Calculated properties

| Compound | Space group | Case | Method | Remark | Electron affinity [eV] | measured |
|---|---|---|---|---|---|---|
| periclase (MgO) | - | (110) surface, 12.0 Å film | MS2 | - | 2.47 | MgO (rocksalt, Fm-3m): electron affinity 0.85 eV (300 K) |
| In3GaSe4 | No. 8 | nanosheet, 2 layers | DFT (LDA) | doubtful | 4.65 | - |
| rock-salt LuN(110) | - | 10.1 Å film | HSE06+D3(BJ) | - | 2.11 | - |
| CaCN2(11-20) | No. 166 | 5.6 Å film | revPBE | - | 1.42 | - |
| tetragonal NaBH4(001) | No. 137 | 8.7 Å film | DFT-PBEsol | - | 0.93 | - |
| AuAlAsBr(010) | No. 9 | 18.2 Å film | DFT-PBEsol | - | 3.59 | - |
| Cd2Mn3Te5(11-20) | No. 160 | 9.0 Å film | DFT-PBEsol | not the ground state | 4.54 | - |
| In3GaTeSe3 | No. 8 | nanosheet, 2 layers | optB88-vdW | doubtful | 4.87 | - |
| Sc2AlInN4 | Cm | (010) surface, 4.7 Å film | DFT-PBEsol | - | 3.31 | - |
| CSi2N4(010) | No. 11 | 6.9 Å film | DFT-PBEsol | - | 4.33 | - |
| GeBiSbTe4 | - | nanosheet | HSE06@PBE | - | 4.06 | - |
| orthorhombic tridymite (SiO2) | No. 20 | (110) surface, 13.1 Å film | DFT-PBEsol | - | 4.83 | SiO2 (phase not stated): electron affinity 0.9 eV |